compound & symmetry & system & theory & remark & CTL (0/-1) referenced to the valence band edge, +2% in-plane biaxial strain on (001) [eV] \\
\hline
rutile tin dioxide & No. 136 & mercury-on-tin substitution (HgSn), lowest-energy structure taken separately for each charge & HSE & the supercell may bias an open shell's anisotropy; it may have changed its form; not checked against measurements & 1.381 \\